Computed values

A free-standing 1.16 nm thick (100) film of TaP (space group I41md) (at 300 K, for charge transport in the [001] direction in a slab of 7 atomic planes) was studied in DFT-r2SCAN (remark: not checked against measurements; magnetic here, unlike the bulk, perhaps spuriously), where its ballistic conductance per unit width equals 1.78 G₀/nm, its conductance per unit cross-section in the ballistic limit equals 0.119 ×10¹⁵ S/m², its bulk-normalized ballistic conductance per area equals 5.05, its σ/σ_bulk (same constant τ) equals 3.46 and its relative contribution of the majority spin channel to the total ballistic conductance equals 59 %. A free-standing 0.45 nm thick (110) film of MoSi2 (space group I4/mmm) (at 300 K, for charge transport in the [1-10] direction in a slab of 2 atomic planes) was studied in PBEsol on rescaled r2SCAN geometries (remark: not checked against measurements), where its ballistic conductance per unit width equals 4.23 G₀/nm, its conductance per unit cross-section in the ballistic limit equals 0.725 ×10¹⁵ S/m², its bulk-normalized ballistic conductance per area equals 5.96 and its σ/σ_bulk (same constant τ) equals 4.48. Within RPBE on rescaled r2SCAN geometries, a free-standing 4.05 nm thick (110) film of NiAl (space group Pm-3m) (at 300 K, for charge transport in the [1-10] direction in a slab of 20 atomic planes) (remark: not checked against measurements) is found to have a ballistic conductance per unit width of 47.0 G₀/nm, a conductance per unit cross-section in the ballistic limit of 0.883 ×10¹⁵ S/m², a bulk-normalized ballistic conductance per area of 0.886 and a σ/σ_bulk (same constant τ) of 0.815. Within RPBE on rescaled r2SCAN geometries, a free-standing 0.63 nm thick (100) film of Mo (space group Im-3m) (slab of 4 atomic layers, ordered Cl adlayer (10.1 atoms/nm²) on the top surface, 300 K, transport along [001]) (remark: not checked against measurements; the adsorbed atoms are so close that they probably repel and overlap) is found to have a ballistic conductance per unit width of 4.87 G₀/nm, a conductance per unit cross-section in the ballistic limit of 0.594 ×10¹⁵ S/m², a bulk-normalized ballistic conductance per area of 0.477 and a σ/σ_bulk (same constant τ) of 0.276. Within DFT-r2SCAN, a free-standing 3.07 nm thick (111) film of Al3Sc (space group Pm-3m) (13 atomic layers, 300 K, current along [1-21]) (remark: not checked against measurements) is found to have a Sharvin conductance per unit width with EF shifted by -0.2 eV of 17.3 G₀/nm, a Sharvin conductance per unit width with EF shifted by -0.1 eV of 15.2 G₀/nm, a Sharvin conductance per unit width with EF shifted by +0.1 eV of 14.8 G₀/nm and a Sharvin conductance per unit width with EF shifted by +0.2 eV of 14.9 G₀/nm. A free-standing 1.17 nm thick (10-10) film of Ru (space group P63/mmc) (atomic layers: 10, termination: Ru on both faces, cut 0.78 Å above the adjacent layer, top-face adsorbate: ordered N, 8.7 at./nm², temperature: 300 K, transport direction: [1-210]) was studied in PBEsol on rescaled r2SCAN geometries (remark: not checked against measurements; functionals differ widely on its moments), where its ballistic conductance per unit width equals 18.2 G₀/nm, its conductance per unit cross-section in the ballistic limit equals 1.21 ×10¹⁵ S/m², its bulk-normalized ballistic conductance per area equals 0.823, its σ/σ_bulk (same constant τ) equals 0.566, its relative contribution of the majority spin channel to the total ballistic conductance equals 50 % and its fraction of the adsorbate-free film's ballistic conductance along the same lattice direction equals 0.864. A free-standing 1.43 nm thick (111) film of Au (space group Fm-3m) (at 300 K, for charge transport in the [1-21] direction in a slab of 6 atomic planes) was studied in PBEsol + non-self-consistent spin-orbit coupling on rescaled r2SCAN geometries (remark: not checked against measurements), where its ballistic conductance per unit width equals 15.9 G₀/nm, its conductance per unit cross-section in the ballistic limit equals 0.873 ×10¹⁵ S/m², its bulk-normalized ballistic conductance per area equals 0.988 and its σ/σ_bulk (same constant τ) equals 0.974. A free-standing 1.88 nm thick (0001) film of TaN (space group P-6m2) (13 atomic layers, Ta-terminated on both sides, T = 300 K, transport along [11-20]) was studied in RPBE on rescaled r2SCAN geometries (remark: not checked against measurements; functionals differ widely on its moments), where its ballistic conductance per unit width equals 8.90 G₀/nm, its conductance per unit cross-section in the ballistic limit equals 0.364 ×10¹⁵ S/m², its bulk-normalized ballistic conductance per area equals 8.81 and its σ/σ_bulk (same constant τ) equals 7.66. Within PBEsol on rescaled r2SCAN geometries, a free-standing 0.87 nm thick (111) film of TiSi2 (space group Fddd) (a < b < c, 14 atomic layers thick, both surfaces Si-terminated, cut 0.28 Å above the next Si plane, T = 300 K, transport along [1-10]) (remark: not checked against measurements; partly reconstructed from the ideal cut) is found to have a Sharvin conductance per unit width with EF shifted by -0.2 eV of 5.61 G₀/nm, a Sharvin conductance per unit width with EF shifted by -0.1 eV of 5.04 G₀/nm, a Sharvin conductance per unit width with EF shifted by +0.1 eV of 4.53 G₀/nm and a Sharvin conductance per unit width with EF shifted by +0.2 eV of 3.81 G₀/nm. A free-standing 0.88 nm thick (0001) film of NbSi2 (space group P6222) (at 300 K, for charge transport in the [10-10] direction in a slab of 4 atomic planes) was studied in PBEsol + non-self-consistent spin-orbit coupling on rescaled r2SCAN geometries (remark: not checked against measurements), where its ballistic conductance per unit width equals 6.79 G₀/nm, its conductance per unit cross-section in the ballistic limit equals 0.602 ×10¹⁵ S/m², its bulk-normalized ballistic conductance per area equals 1.72 and its σ/σ_bulk (same constant τ) equals 1.49. Within DFT-r2SCAN, a free-standing 3.99 nm thick (111) film of CoSi2 (space group Fm-3m) (atomic layers: 39, termination: Si on Co (both faces), unrelaxed first interlayer spacing: 0.77 Å, temperature: 300 K, current direction: [1-21]) (remark: not checked against measurements) is found to have a Sharvin conductance per unit width with EF shifted by -0.2 eV of 41.6 G₀/nm, a Sharvin conductance per unit width with EF shifted by -0.1 eV of 39.6 G₀/nm, a Sharvin conductance per unit width with EF shifted by +0.1 eV of 36.9 G₀/nm and a Sharvin conductance per unit width with EF shifted by +0.2 eV of 34.4 G₀/nm. A free-standing 1.17 nm thick (110) film of Ta (space group Im-3m) (at 300 K, for charge transport in the [001] direction in a slab of 5 atomic planes) was studied in DFT-r2SCAN (remark: not checked against measurements), where its Sharvin conductance per unit width with EF shifted by -0.2 eV equals 26.2 G₀/nm, its Sharvin conductance per unit width with EF shifted by -0.1 eV equals 24.8 G₀/nm, its Sharvin conductance per unit width with EF shifted by +0.1 eV equals 23.1 G₀/nm and its Sharvin conductance per unit width with EF shifted by +0.2 eV equals 22.5 G₀/nm. Within PBEsol + non-self-consistent spin-orbit coupling on rescaled r2SCAN geometries, a free-standing 3.02 nm thick (0001) film of MoP (space group P-6m2) (19 atomic layers, P-terminated on both sides, T = 300 K, transport along [11-20]) (remark: not checked against measurements) is found to have a Sharvin conductance per unit width with EF shifted by -0.2 eV of 20.3 G₀/nm, a Sharvin conductance per unit width with EF shifted by -0.1 eV of 20.8 G₀/nm, a Sharvin conductance per unit width with EF shifted by +0.1 eV of 23.3 G₀/nm and a Sharvin conductance per unit width with EF shifted by +0.2 eV of 22.4 G₀/nm. A free-standing 0.63 nm thick (110) film of RuAl (space group Pm-3m) (slab of 3 atomic layers, ordered H adlayer (7.9 atoms/nm²) on the top surface, 300 K, transport along [001]) was studied in PBEsol on rescaled r2SCAN geometries (remark: not checked against measurements; functionals differ widely on its moments), where its Sharvin conductance per unit width with EF shifted by -0.2 eV equals 8.89 G₀/nm, its Sharvin conductance per unit width with EF shifted by -0.1 eV equals 7.45 G₀/nm, its Sharvin conductance per unit width with EF shifted by +0.1 eV equals 9.20 G₀/nm and its Sharvin conductance per unit width with EF shifted by +0.2 eV equals 8.70 G₀/nm. Within RPBE on rescaled r2SCAN geometries, a free-standing 0.57 nm thick (110) film of CuAl2 (space group I4/mcm) ([1-1-1] transport at 300 K, 5-atomic-layer slab with two Al-terminated surfaces, each cleaved 1.35 Å above the underlying Al layer, top side carrying an ordered N adlayer of 4.9 × 10¹⁴ atoms/cm²) (remark: not checked against measurements) is found to have a ballistic conductance per unit width of 5.66 G₀/nm, a conductance per unit cross-section in the ballistic limit of 0.761 ×10¹⁵ S/m², a bulk-normalized ballistic conductance per area of 0.784, a σ/σ_bulk (same constant τ) of 0.458 and a fraction of the adsorbate-free film's ballistic conductance along the same lattice direction of 0.727. A free-standing 0.96 nm thick (100) film of Ir (space group Fm-3m) (at 300 K, for charge transport in the [001] direction in a slab of 5 atomic planes) was studied in DFT-r2SCAN (remark: not checked against measurements), where its ballistic conductance per unit width equals 21.5 G₀/nm, its conductance per unit cross-section in the ballistic limit equals 1.73 ×10¹⁵ S/m², its bulk-normalized ballistic conductance per area equals 0.855 and its σ/σ_bulk (same constant τ) equals 0.711. Within PBEsol on rescaled r2SCAN geometries, a free-standing 1.48 nm thick (110) film of IrAl (space group Pm-3m) (7 atomic layers, 300 K, current along [001]) (remark: not checked against measurements) is found to have a ballistic conductance per unit width of 11.5 G₀/nm, a conductance per unit cross-section in the ballistic limit of 0.600 ×10¹⁵ S/m², a bulk-normalized ballistic conductance per area of 1.75 and a σ/σ_bulk (same constant τ) of 1.54. Within r2SCAN on rescaled PBEsol geometries, a free-standing 0.9 nm thick (111) film of Pt (space group Fm-3m) (at 300 K, for charge transport in the [10-1] direction in a slab of 4 atomic planes) (remark: not checked against measurements) is found to have a Sharvin conductance per unit width with EF shifted by -0.2 eV of 21.1 G₀/nm, a Sharvin conductance per unit width with EF shifted by -0.1 eV of 21.0 G₀/nm, a Sharvin conductance per unit width with EF shifted by +0.1 eV of 17.8 G₀/nm and a Sharvin conductance per unit width with EF shifted by +0.2 eV of 16.9 G₀/nm. A free-standing 1.06 nm thick (10-10) film of Co (space group P63/mmc) (10 atomic layers, both surfaces Co-terminated and cleaved 0.71 Å above the next layer, T = 300 K, transport along [1-210]) was studied in DFT-PBEsol (remark: not checked against measurements), where its Sharvin conductance per unit width with EF shifted by -0.2 eV equals 16.9 G₀/nm, its Sharvin conductance per unit width with EF shifted by -0.1 eV equals 16.7 G₀/nm, its Sharvin conductance per unit width with EF shifted by +0.1 eV equals 16.5 G₀/nm and its Sharvin conductance per unit width with EF shifted by +0.2 eV equals 17.3 G₀/nm. A free-standing 0.67 nm thick (112) film of TaAs (space group I41md) (asymmetric slab of 6 atomic layers, Ta-terminated top surface, T = 300 K, transport along [11-1]) was studied in PBEsol on rescaled r2SCAN geometries (remark: not checked against measurements; functionals differ widely on its moments; very sensitive to the Fermi level), where its Sharvin conductance per unit width with EF shifted by -0.2 eV equals 2.81 G₀/nm, its Sharvin conductance per unit width with EF shifted by -0.1 eV equals 2.39 G₀/nm, its Sharvin conductance per unit width with EF shifted by +0.1 eV equals 3.90 G₀/nm and its Sharvin conductance per unit width with EF shifted by +0.2 eV equals 2.80 G₀/nm. A free-standing 0.46 nm thick (100) film of ZrN (space group Fm-3m) (at 300 K, for charge transport in the [011] direction in a slab of 2 atomic planes) was studied in RPBE on rescaled r2SCAN geometries (remark: not checked against measurements), where its ballistic conductance per unit width equals 7.75 G₀/nm, its conductance per unit cross-section in the ballistic limit equals 1.30 ×10¹⁵ S/m², its bulk-normalized ballistic conductance per area equals 1.17 and its σ/σ_bulk (same constant τ) equals 0.940. A free-standing 0.31 nm thick (111) film of NiSi2 (space group Fm-3m) (atomic layers: 3, termination: Si on Ni (both faces), unrelaxed first interlayer spacing: 0.78 Å, temperature: 300 K, current direction: [10-1]) was studied in RPBE on rescaled r2SCAN geometries (remark: not checked against measurements), where its ballistic conductance per unit width equals 4.29 G₀/nm, its conductance per unit cross-section in the ballistic limit equals 1.05 ×10¹⁵ S/m², its bulk-normalized ballistic conductance per area equals 1.76 and its σ/σ_bulk (same constant τ) equals 1.60. Within PBEsol on rescaled r2SCAN geometries, a free-standing 5.07 nm thick (111) film of Al (space group Fm-3m) (at 300 K, for charge transport in the [1-21] direction in a slab of 22 atomic planes) (remark: not checked against measurements) is found to have a ballistic conductance per unit width of 81.1 G₀/nm, a conductance per unit cross-section in the ballistic limit of 1.23 ×10¹⁵ S/m², a bulk-normalized ballistic conductance per area of 0.821 and a σ/σ_bulk (same constant τ) of 0.679. A free-standing 0.66 nm thick (111) film of Rh (space group Fm-3m) (slab of 3 atomic layers, ordered O adlayer (8 atoms/nm²) on the top surface, 300 K, transport along [1-21]) was studied in DFT-r2SCAN (remark: not checked against measurements; magnetic here, unlike the bulk, perhaps spuriously; functionals differ widely on its moments), where its ballistic conductance per unit width equals 12.3 G₀/nm, its conductance per unit cross-section in the ballistic limit equals 1.45 ×10¹⁵ S/m², its bulk-normalized ballistic conductance per area equals 0.626, its σ/σ_bulk (same constant τ) equals 0.416, its relative contribution of the majority spin channel to the total ballistic conductance equals 49 % and its fraction of the adsorbate-free film's ballistic conductance along the same lattice direction equals 0.716.